Calculated properties

Task: estimate the HSE06 result for Co on Hf's site in monoclinic HfO2 (P21/c) (net spin 5 μB at charge 0 and 4 μB at charge -1) (remark: the same atoms are lower as another defect; the host also self-traps holes; such energies were too low in their lab check).
Answer: vertical absorption energy for exciting a valence band electron to the defect at charge 0 2.12 eV